A surface Y atom (bonded to 5 O, and to F and O of the adsorbate; 1.6 Å below the adsorbate-free surface's top heavy atom) beside the adsorbed product of the step OH* + CF3COOH → O2CCF3* + H2O on hydroxylated bixbyite Y2O3(111) surface with 3.1 bridging OH groups per nm² (coverage 0.52 per nm²) was studied in HSE06 ΔSCF on r²SCAN+rVV10 geometries (remark: its lab check passed, but had no case like this; its calibration, in a metal, may not carry over; the product may have lower forms; less sure for a transition metal in a compound), where its E_B(Y 3d5/2) (adsorbate-free surface E_vac = 0, calibrated to one experimental line) equals 160.30 eV.